DFT results

crystal, space group, case, functional, remark, result
PH2* dissociation to PH* + H* at the (111) surface of platinum, -, -, optB88-vdW//rev-vdW-DF2, not checked against measurements, reaction energy at infinite separation of the adsorbed species -0.59 eV
monoclinic ZrO2, P21/c, "Ga on Zr's site next to Hf on Zr's site, charge 0, spin 1/2, about C1 symmetry, nucleus: Zr with 7 O at 2.03 to 2.28 Å, 2.28 Å from the atom with the most spin", DD-PBE0 on HSE06 geometries, "a lower, rearranged state exists", spin density integrated over the atom's Voronoi cell -0.011 electrons